Calculated properties

r²SCAN+rVV10 gives MnVSe3F (P3m1) a magnetic moment of 0.83 μB per atom.

r²SCAN+U+rVV10 predicts that Rh2O3(II)-type Fe2O3 has a magnetic moment of 0.00 μB per atom. Experimentally, Fe2O3 (maghemite (γ)) has a saturation moment per atom of 0.486 μB (0 K).

r²SCAN+rVV10 gives RuSiO5 (P2_1) a magnetic moment of 0.00 μB per atom.

r²SCAN+U predicts that BaNiInO4 (P3) (remark: the magnetic order is undecided) has a magnetic moment of 0.14 μB per atom.

r2SCAN predicts that GeSi2O6 (C2) has a magnetic moment of 0.00 μB per atom.

r2SCAN predicts that Tl2Sb2SeS3 (P-1) has a magnetic moment of 0.00 μB per atom.

r²SCAN+U+rVV10 predicts that TiF4 (P-42_1m) has a magnetic moment of 0.00 μB per atom.

r²SCAN+rVV10 predicts that Mn5PtAs2 (C2) has a magnetic moment of 0.00 μB per atom.

r2SCAN predicts that LuFe10Si2 (Immm) has a magnetic moment of 1.85 μB per atom.

r²SCAN+rVV10 predicts that KNa2BiO4 (P2/c) has a magnetic moment of 0.00 μB per atom.

r²SCAN+rVV10 gives Hf3P2S3 (P2_1/m) a magnetic moment of 0.00 μB per atom.

r²SCAN+rVV10 gives Y2ZnAs2Se (Pnma) a magnetic moment of 0.00 μB per atom.